Computed values

hybrid DFT (HSE06) predicts that Ca4O9Ru2 (space group P21/c, no. 14) has an electronic permittivity of 5.21, a refractive index of 2.28, a birefringence of 0.078, a reflectance below the gap of 0.153 and an electronic polarisability of 25.6 Å³ per formula unit. hybrid DFT (HSE06) gives Ba2BiInSe5 (space group Cmc21, no. 36) an electronic permittivity of 7.20, a refractive index of 2.68, a birefringence of 0.258, a reflectance below the gap of 0.209 and an electronic polarisability of 43.9 Å³ per formula unit. DFT (r2SCAN) gives ScRhF6 (space group R-3) an electronic permittivity of 2.81, an ionic permittivity of 3.42, a refractive index of 1.68, a birefringence of 0.048, a reflectance below the gap of 0.064 and an electronic polarisability of 9.51 Å³ per formula unit. hybrid DFT (HSE06) gives BK3P2 (space group C2/c, no. 15) an electronic permittivity of 4.03, a refractive index of 2.01, a birefringence of 0.475, a reflectance below the gap of 0.112 and an electronic polarisability of 20.4 Å³ per formula unit.